First-principles data

At the r2SCAN-D4/SMD//B3LYP-D4 level, the aqueous-phase oxidation of Si(GeH<sub>3</sub>)(OH)F-GeH<sub>3</sub> (a model cluster for SiGe) with H<sub>2</sub>O<sub>2</sub> at the Si-Ge bond (3 further explicit waters, etchant at 1 mol/L, multistep oxidation) (remark: this method missed its lab check; ωB97M-V's barriers for Ge and SiGe are far above those from measured etch rates) shows a Gibbs energy barrier at 25 °C (largest rise from the reactants or any minimum reached first) of 37.7 kJ/mol and a log10 of the Eyring rate per bond in s⁻¹ (25 °C, 1 mol/L of etchant) of 6.2.